Simulation summary

crystal	symmetry	system	method	result
Nb₂AsSe₂	P6₃/mmc	(0001) facet	r²SCAN	vacuum work function 5.7 eV
La	P4132	-	r2SCAN+rVV10	max. atomic moment 0.12 μ_B; μ0M 0.04 T; magnitude of the spin polarization at the Fermi level 7 %; energetic preference for ferromagnetism over the lowest-lying alternative ordering 28 meV per magnetic atom